Simulation summary

Compound & Case & Theory & Remark & Result \\
\hline
the reaction HCHO* → CH2* + O* on Ru(0001) precovered with 5.9 CH3 per nm² & 1.02 nm² cell & r2SCAN+rVV10//rev-vdW-DF2 & the same calculation in rev-vdW-DF2 missed its lab check on clean surfaces' barriers & intrinsic activation energy of the surface step, from the adsorbed reactant 0.99 eV; activation barrier for the back reaction starting from separately adsorbed products 2.01 eV; ETS(covered) − ETS(clean), both relative to the gas phase 0.42 eV \\
elementary step CO₂* → CO* + O* on CO-precovered Ir(111) (3.9 CO/nm²) & 1.03 nm² cell & RPBE//rev-vdW-DF2 & the reactant is unbound in this method, so this means little & intrinsic activation energy of the surface step, from the adsorbed reactant 1.36 eV \\
reaction MoCp(CO)2(NO)* → Mo(CO)2(NO)* + (Cp)* on Mo(110) precovered with 9.1 NH per nm² & 1.75 nm² cell & rev-vdW-DF2 & this method missed its lab check on clean surfaces' barriers; the layer has a lower arrangement that the search missed; the layer rearranges into a higher form than its reference, and a lower one may exist; a lower path may have been missed; DFT didn't follow the whole path & intrinsic activation energy of the surface step, from the adsorbed reactant 4.17 eV; TS energy vs. gas-phase reactant -1.01 eV \\
surface reaction CH₃CH(CH₃)OH(ads) → CH₃CH(CH₃)O(ads) + H(ads) on Cp-covered Rh(111) (1.9 Cp nm⁻²) & 1.57 nm² cell & RPBE//rev-vdW-DF2 & the reactant is unbound in this method, so this means little & intrinsic activation energy of the surface step, from the adsorbed reactant 0.88 eV \\